First-principles data

At the r2SCAN level, the point defect Al_Ga in Zr5Ga2C3 [C2/m] (1-in-6 replacement) shows an electronic DOS in a window of about ±0.4 eV centered on the Fermi energy of 0.297 states/eV per atom.

According to r2SCAN, the point defect V_Cl^{0} in MgAgCl3 [R-3] (40-atom supercell) has a mean outward NN displacement Δr around the defect of -0.286 Å and a largest atomic shift in the host crystal of 1.655 Å.

According to GLLB-SC, Y2S2Se [Immm] (remark: doubtful) has an orientationally averaged effective hole mass (harmonic average) of 0.523 m_e.

According to rVV10, a 2D form of Cu2ZrS3 [P2_1/m] (N = 2 layers) (remark: doubtful: the cells may differ in a second way, such as a distortion that only some of them made, so their differences needn't come from the stated change) has an E_vac − E_VBM of 5.29 eV.

According to r2SCAN, ZrNiAl [P-62m] has an electronic DOS in a window of about ±0.4 eV centered on the Fermi energy of 0.509 states/eV per atom.

At the r2SCAN level, the (11-20) surface of InGa3N2Sb2 [R3m] (5.7 Å film) shows an E_vac − E_VBM of 4.74 eV.

According to optPBE-vdW, the point defect V_Te^{0} in SnGe5Se5Te [P3m1] (pure-element reservoirs, 48-atom supercell) (remark: doubtful: it includes the strain energy of another functional's geometry) has a defect formation energy of 1.59 eV.

At the HSE06 level, a neutral Ga-on-Zn antisite in LaZnGa3 [I4mm] (25-atom cell, from the pure elements) (remark: doubtful: it includes the strain energy of another functional's geometry) shows a defect formation energy of 0.07 eV.

At the r2SCAN level, a (001)-oriented Fe2Pt2Ni5 surface [C2/m] (film thickness 12.5 Å) shows a mean NN distance of 2.469 Å, a distance between the top and bottom atomic planes of the slab of 10.41 Å and a smallest interatomic separation of 2.422 Å.

According to HSE06, the (110) surface of Mo2C [Pbcn] (7.4 Å film) (remark: doubtful: it includes the strain energy of another functional's geometry) has a specific surface energy of 3.11 J/m².

At the MACE-MPA-0 (machine-learned potential) level, CoNiCu [P4mm] shows a lowest zone-center optical phonon frequency (negative if imaginary) of 98.75 1/cm.

According to MS1, ScZn2SbO6 [R3] has a calculated maximum gap around the Fermi energy of 3.083 eV and a calculated HOMO-LUMO gap of 3.083 eV.

According to HSE06, Zn3TeSe2 [I2_12_12_1] (remark: doubtful: it includes the strain energy of another functional's geometry) has a mixing enthalpy with respect to P6422 ZnTe and P6422 ZnSe of 20.75 meV per atom.

According to HSE06, Rh3InGaS2 [R-3m] has a Debye temperature from elastic constants of 341.1 K.

At the HSE06+D3 level, a 2D form of NbTeSeI2 [C2/m] (number of layers: 1) shows a cleavage energy of 0.19 J/m².

According to r2SCAN, Mn3Ir3Co3Pb2Si [Imm2] has a bulk modulus of 172 GPa.

At the r2SCAN level, the point defect Mn_i^{0} in ordered MnClBr0.5I0.5 [Cm] (pure-element reservoirs, 24-atom supercell) (remark: doubtful: it includes the strain energy of another functional's geometry) shows a defect formation energy of 2.81 eV.

According to PBEsol, Ta4Mn6NiAu [P-3m1] has an E_form of -0.21 eV atom⁻¹.

According to HSE06, a neutral Kr interstitial in FrSrF3 [Pm-3m] (35-atom cell, from the pure elements) (remark: doubtful: it includes the strain energy of another functional's geometry) has a defect formation energy of 2.23 eV.

At the HSE06 level, the point defect Br_I in a sheet of thorium nitride iodide (ThNI) (x_Br = 12.5%) shows an E_vac − E_VBM of 6.65 eV.

According to PBEsol, the point defect Ir_Pt in PtMn [P4/mmm] (1-in-16 replacement) (remark: doubtful: the run may have ended in a false, metastable or unconverged electronic or spin state) has a lattice parameter along the a axis of 2.739 Å, a lattice parameter c of 3.684 Å, an average bond length at the dopant site (12 nearest neighbors) of 2.678 Å and an atomic volume change ΔΩ/Ω_0 of -0.495 %.

At the HSE06 level, Cs2CdGeO4 [I-4] shows an average volume per atom of 19.8 Å³/atom.

At the r2SCAN level, the (311) surface of CrRh3 [Pm-3m] (4.5 Å film) (remark: doubtful: it includes the strain energy of another functional's geometry) shows a specific surface energy of 2.70 J/m².

According to HSE06, the point defect Pb_Cu in stannite CZTS (1-in-10 replacement) has a calculated maximum gap around the Fermi energy of 1.016 eV and a calculated HOMO-LUMO gap of 0.000 eV.

According to HSEsol, a (0001)-oriented Co4Ni3 surface [P6_3/m] (film thickness 7.9 Å) has a calculated bandgap energy of 0.00 eV.

At the SevenNet-l3i5 (machine-learned potential) level, V2MoOs [Fm-3m] shows an average volume per atom of 14.1 Å³/atom.

According to r²SCAN+D3(BJ)-ATM, the point defect B_Ga (site 4 of 4) in Ga4Al3N7 [Cm] (1-in-8 replacement) has a calculated maximum gap around the Fermi energy of 3.395 eV and a calculated HOMO-LUMO gap of 3.395 eV.

According to optB86b-vdW, the point defect Bi_Si in InSiTe3 [P-31m] (1-in-6 replacement) (remark: doubtful: it includes the strain energy of another functional's geometry) has an energy of substitution of 1.06 eV.

According to PBEsol, the point defect V_Al^{0} in Ag2CuAl [P2/m] (32-atom supercell) has an electronic DOS in a window of about ±0.4 eV centered on the Fermi energy of 0.290 states/eV per atom.

At the r²SCAN+D3(BJ) level, S substituting for Se (site 3 of 5) in Hf4Se5Te3 [P3m1] (1 in 15) shows a lattice parameter along the a axis of 3.818 Å, a lattice parameter c of 25.70 Å, an average bond length at the dopant site (3 nearest neighbors) of 2.530 Å and an atomic volume change ΔΩ/Ω_0 of -0.395 %.

According to PET-MAD-S 1.6 (machine-learned potential), ordered Mg0.4Zn0.6S0.2Se0.8 [P1] has an average volume per atom of 23.4 Å³/atom.

According to r2SCAN, a neutral H interstitial in MoSn2 [I4/mcm] (24-atom cell, Mo-rich) has a defect formation energy of 0.51 eV.